Computed values

| Formula | Symmetry | Case | Method | Remark | Result |
|---|---|---|---|---|---|
| amorphous gallium zinc oxide with an atomic Ga:Zn ratio of 2:1 | - | Zn atom (neighbours O at 2.01, 2.07 and 2.21 Å; H at 1.63 and 1.79 Å; nearest metal Ga at 2.95 Å; 1.63 Å from the defect) at an O vacancy holding two H (charge 0; as two H on metals; the missing O was bonded to 2 Ga and 2 Zn; nearest metals Zn at 1.7 Å, Ga at 2.0 Å, Ga at 2.2 Å, Zn at 2.4 Å and Zn at 3.5 Å) | HSE06 on r2SCAN geometries | such values missed their lab check; a learned potential made the glass | quadrupole coupling C_Q of ⁶⁷Zn 8.2 MHz; field-gradient asymmetry η 0.57 |
| hydroxylated monoclinic HfO<sub>2</sub>(-111) surface (2.3 terminal OH/nm², 2.3 bridging OH/nm²) | - | N atom (in C4H12NSi; bonded to 2 C and Si, and to Hf of the surface) of the adsorbed product of the step O-H* + SiH2(NEt2)2 → O-SiH2(NEt2)* + HNEt2, coverage 0.76 per nm² | PBEsol ΔSCF on r2SCAN+rVV10 geometries | its lab check passed, but had no case like this; the product may have lower forms | core-level N 1s binding energy (from the vacuum level of the adsorbate-free surface, calibrated to one measured line) 403.87 eV |
| the reactant complex of the gas-phase ligand exchange Sn(N(CH3)2)4 + Al(CH3)3 → Sn(N(CH3)2)3(CH3) + Al(N(CH3)2)(CH3)2 | - | singlet | ωB97X-D3(BJ) | - | entropy at 298 K and 1 bar relative to the separated reactants -206.0 J/(mol K); total Hirshfeld charge on the first reactant's atoms 0.32 e |
| pristine Ta(110) surface | - | reaction SiCl4 → SiCl3* + Cl* (dissociative adsorption), 1.23 nm² cell | transition-state theory on RPBE//r2SCAN+rVV10 | r2SCAN+rVV10 missed its lab check on barriers | log10 of the rate of crossing the barrier in s⁻¹ (from the gas at 1 Torr, per free site, 200 °C) -5.8; log10 of the rate of crossing the barrier in s⁻¹ (from the gas at 1 Torr, per free site, 300 °C) -4.4; log10 of the rate of crossing the barrier in s⁻¹ (from the gas at 1 Torr, per free site, 400 °C) -3.4 |
| amorphous indium gallium oxide with an atomic In:Ga ratio of 2:1 | - | O atom (bonded to 2 In and 1 Ga; 2.98 Å from the defect) at an O vacancy holding one H (charge -1; as H on metal; the missing O was bonded to 2 In and 1 Ga; nearest metals Ga at 1.8 Å, In at 2.0 Å, In at 2.4 Å, In at 3.4 Å and In at 3.5 Å) | r²SCAN | such values missed their lab check; a learned potential made the glass; it may ionize in a larger cell; metals trap two of the electrons, and in HSE06 such forms are almost never as stable as charge +1; includes a lasting rearrangement of the glass | quadrupole coupling C_Q of ¹⁷O 3.87 MHz; field-gradient asymmetry η 0.40 |
| CuCl<sub>2</sub> bulk phase | C2/m | etch reaction CuCl2(s) + H(Me2amd)(g) → CuCl(Me2amd)(g) + HCl(g) (Me2amd = N,N'-dimethylacetamidinate) | RPBE//r2SCAN+rVV10 | only r2SCAN+rVV10 has a lab check's verdict | overall reaction energy per atom removed 0.68 eV |
| the reaction H2* → 2 H* on Mo(110) precovered with 1.8 CH2CHCHCH2 per nm² | - | 1.12 nm² cell | rev-vdW-DF2 | this method missed its lab check on clean surfaces' barriers; the layer has a lower arrangement that the search missed | activation barrier from the adsorbed reactant 0.17 eV; reverse activation barrier from the separately adsorbed products 1.33 eV; energy of the transition state relative to the gas-phase reactant -0.32 eV |
| cubic SrTiO3 (Pm-3m) with Zr on 6.25% of the Ti sites (1.0×10²¹ cm⁻³) | - | periodic array of neutral dopants, at the undoped r2SCAN lattice, no spin-orbit coupling | TASK on r2SCAN geometries | not checked against measurements; forms that distort the whole host were lower | shift on doping of the lowest level into which the conduction band edge splits 0.045 eV; spectral weight of the lowest level into which the conduction band edge splits 84 %; shift on doping of the second-lowest level into which the conduction band edge splits 0.251 eV; spectral weight of the second-lowest level into which the conduction band edge splits 14 % |
| Al(CH<sub>3</sub>)<sub>2</sub>Cl_ads → Al(CH<sub>3</sub>)Cl_ads + CH<sub>3</sub>_ads on the Al/Ni-terminated (110) face of NiAl (areal density of preadsorbed Ni = 22.4 nm⁻²) | - | 0.94 nm² cell | RPBE//rev-vdW-DF2 | the surface itself rearranges | energy of the transition state relative to the gas-phase reactant -1.21 eV; energy of the transition state less that on the clean surface, both relative to the gas -1.27 eV |
| OH-functionalized amorphous InGaZnO<sub>4</sub> (6.9 groups/nm²) | - | reaction O-SnCl3* + H2O → O-SnCl2(OH)* + HCl (co-reactant's ligand exchange; following O-H* + SnCl4 → O-SnCl3* + HCl; the grafted Sn is bonded to one O and one OH of the surface), 1.16 nm² cell | rev-vdW-DF2//r2SCAN+rVV10 | not checked against measurements; one patch of a glass that a learned potential made | reaction energy (from the separated reactants to the separated products) 0.35 eV |
| amorphous In-Ga-Zn oxide (In:Ga:Zn = 2:3:1) | - | In atom (bonded to 5 O; 3.56 Å from the defect) at interstitial H (charge -1; as H on metal; nearest metals In at 1.8 Å, In at 2.1 Å, Ga at 2.7 Å, Ga at 2.8 Å and In at 3.2 Å) | r²SCAN | not checked against measurements; a learned potential made the glass; the structure isn't a minimum in HSE06; usually not the lowest form at this charge; includes a lasting rearrangement of the glass; without the cell's charged background, about 0.2 eV higher per unit of positive charge; with the core hole its sign may differ | initial-state In 1s binding-energy shift (relative to its element's mean in the defect-free film) 0.26 eV; initial-state In 1s binding-energy shift (relative to the same atom without the defect) 0.13 eV |
| surface reaction IrH(PF<sub>3</sub>)<sub>4</sub>_ads → Ir(PF<sub>3</sub>)<sub>4</sub>_ads + H_ads on Ir(111) with 1.9 × 10¹⁴ cm⁻² of preadsorbed PF<sub>3</sub> | - | 1.61 nm² cell | optB88-vdW//rev-vdW-DF2 | the same calculation in rev-vdW-DF2 missed its lab check on clean surfaces' barriers; any barrier to entering the layer is left out; no saddle, as the path falls straight to the products; further bonds break past the saddle | energy of the proposed path's top relative to the gas-phase reactant -0.84 eV |
| arsenic dangling bond with two Ga and one In back-bond neighbors near the interface between Al<sub>2</sub>O<sub>3</sub> and In<sub>0.5</sub>Ga<sub>0.5</sub>As(110) | - | 1.1 Å into the In0.5Ga0.5As from interface 2, the lower (110) face of In0.5Ga0.5As against Al2O3, total charge 0, reaction: As-H + H2O → As-OH + H2 | r2SCAN+rVV10 | one path at one site in one model; an end point may not be fully relaxed; the path dips below its start; not checked against measurements | reaction energy (final less initial state) 0.86 eV |
| one adsorbed Mg atom on an Re(0001) substrate | - | - | r2SCAN+rVV10 | this method missed its lab check on barriers | hopping diffusion barrier in the easiest direction 0.111 eV |
| cubic gallium antimonide | - | Sb<sub>Ga</sub> center, net spin 0 μB at charge +2 and 1 μB at charge +1 | HISS | such values missed their lab check | vertical emission energy if radiative (electron capture at charge +2) 0.46 eV; vertical photoionization energy (electron release from charge +1) 0.66 eV; vertical emission energy if radiative (hole capture at charge +1) 0.42 eV; vertical photoionization energy (hole release from charge +2) 0.62 eV |
| Ga vacancy near the SiO<sub>2</sub>/GaN(1-100) interface | - | 1.5 Å into the GaN from interface 2, at a site bonded to 4 N | TASK | one site in one model; a metastable level in HSE06; the defect moves or rebonds away from this site; the same calculation in HSE06 missed its lab check | transition level above valence band of GaN (+3/+2) 0.41 eV; transition level above valence band of GaN (+3/0) 0.29 eV; transition level above valence band of GaN (+2/+1) 0.18 eV |
| HfSiO4 | I41/amd | La on Hf's site next to interstitial H, charge +1, spin 1/2, about C1 symmetry, nucleus: O with 1 Si at 1.66 Å and 2 Hf at 2.19 to 2.30 Å, 2.24 Å from the atom with the most spin | r2SCAN on HSE06 geometries | the defect's images may have set the spin's place; the sign means little, as η is near 1 | quadrupole coupling eQVzz/h of ¹⁷O 3.98 MHz |
| InF3(01-12) | - | ligand transfer F* + SiCl4 → Cl* + SiFCl3, which hands Cl to a top In atom (originally bonded to 6 F; already with 1 Cl in place of as many F), 1.17 nm² cell | HSE06-D3(BJ)//r2SCAN+rVV10 | not checked against measurements; other bonds change too; the product has a lower form | reaction energy (from the separated reactants to the separated products) 0.00 eV; desorption energy of the gaseous product 0.88 eV |
| luzonite-type AlGa<sub>3</sub>As<sub>4</sub> | - | C<sub>Al</sub> center, an ordered alloy | G0W0 from r2SCAN + r2SCAN relaxation energies | a charge may not be stable; not converged with the cell's size; not checked against measurements | transition level above valence band (+1/0) 1.35 eV; transition level above valence band (0/-1) 1.38 eV |
| outward diffusion of N at the Si-terminated C49-TiSi2(021) surface | - | axes a < c < b, the most weakly bound atom of an adsorbed layer of 4.9 N atoms/nm² (4 per cell), with the others left on the surface, from its most stable site 2.37 to 4.73 Å deep to that up to 2.37 Å deep | r2SCAN+rVV10 + harmonic transition-state theory on rescaled rev-vdW-DF2 geometries and vibrations | not checked against measurements; the real surface would probably be partly covered by its own adatoms; a lower minimum on the inner side makes the barrier from there higher | log10 of the rate constant in s⁻¹ (200 °C) -3.4; log10 of the rate constant in s⁻¹ (300 °C) -0.5; log10 of the rate constant in s⁻¹ (400 °C) 1.5 |
| 2H-molybdenum disulfide | - | nearest-neighbor Ti<sub>Mo</sub>–C<sub>S</sub> pair, 2H polytype, at the measured lattice, charge 0, Cs symmetry, local vibrational mode: the 2nd highest of 3 | r²SCAN | - | harmonic wavenumber 599 cm-1; harmonic wavenumber (¹³C in place of ¹²C at the defect's C) 580 cm-1 |
| gaseous FeCpMe(CO) | - | name: carbonyl(cyclopentadienyl)(methyl)iron | binary-encounter-Bethe (BEB) theory on Hartree-Fock orbitals with an ωB97M-V threshold | not checked against measurements | total electron-impact ionization cross section at 8 eV 0.0376 Å²; total electron-impact ionization cross section at 12 eV 1.54 Å² |
| ZrN (zirconium nitride) | Fm-3m | under a constant hydrostatic tension of 2 GPa, in tension along [111], other stresses relaxed, stress and strain counted from the hydrostatic state | RPBE | past the first instability in r2SCAN | true tensile stress (at 35% tensile strain) 76.5 GPa; true tensile stress (at 37.5% tensile strain) 78.2 GPa; true tensile stress (at 40% tensile strain) 79.0 GPa; true tensile stress (at 42.5% tensile strain) 79.4 GPa; true tensile stress (at 45% tensile strain) 78.7 GPa; true tensile stress (at 47.5% tensile strain) 77.3 GPa |
| OH-functionalized amorphous SiO<sub>2</sub> (4.1 groups/nm²) | - | reaction O-H* + O-Al(NMe2)2* → (O)2Al(NMe2)* + HNMe2 (later ligand exchange; following O-H* + Al(NMe2)3 → O-Al(NMe2)2* + HNMe2; the grafted Al is bonded to one O and one OH of the surface), 1.45 nm² cell | transition-state theory on RPBE//r2SCAN+rVV10 | r2SCAN+rVV10 missed its lab check on barriers; may be largely strain; one patch of a glass that a learned potential made; the products lie above the transition state; this method's largest rise lies between other states | log10 of the rate constant of crossing the barrier in s⁻¹ (from the start of the path, 100 °C) 10.4; log10 of the rate constant of crossing the barrier in s⁻¹ (from the start of the path, 200 °C) 11.0; log10 of the rate constant of crossing the barrier in s⁻¹ (from the start of the path, 300 °C) 11.3; log10 of the rate constant of crossing the barrier in s⁻¹ (from the start of the path, 400 °C) 11.6 |